Computed values

Within DFT-PBEsol, a (110)-oriented surface of Mg₂Sc₃Ni₂ intermetallic (Cmmm) (film thickness 7.2 Å) is found to have a mean distance to the nearest neighbour of 2.613 Å, a distance between the film's outermost nuclei of 6.454 Å and a shortest distance between two atoms of 2.398 Å. A (101̄0)-oriented surface of Zr₂Ga intermetallic (P6₃/mmc) (film thickness 4.2 Å) was studied in hybrid DFT (HSE06), where its work function equals 3.63 eV.